DFT-r2SCAN gives the F-43m GaSb host with scandium incorporated at 3.12% of the gallium lattice positions (5.5×10²⁰ cm⁻³) (neutral dopants in a periodic supercell, lattice constants fixed at the undoped r2SCAN+rVV10 values, without SOC) (remark: not checked against measurements) a center of the conduction-band Sc d level relative to the valence band edge of 1.39 eV, an onset of the Sc d band within the conduction band, measured from the valence band top of 0.95 eV, an upper edge of the Sc d level in the conduction band relative to the VBM of 2.16 eV, an occupancy of the Sc d level in the conduction band of 0.0 % and a weight on the Sc site of the Sc d level in the CB of 44 %.

r2SCAN on r2SCAN+rVV10 geometries gives an O atom (in a molecule with no bond to the surface; bonded to H and C; donating an H bond to O) of intact adsorbed CF3COOH on (OH + H)/Si(100)-(2×1) (one pair per dimer, all OH on one side of the row) (at a coverage of 0.85/nm²) (remark: the surface is metastable, as it has a lower form; at best metastable, as a reacted form is lower; less sure, as electrons probably drifted into a level that the hole pulls down) a Q_Bader of O (final state, incl. core-hole charge) of -0.72 e and a ΔN_Bader of the adsorbate (core-hole state minus ground state, overestimates charge transfer) of 0.18.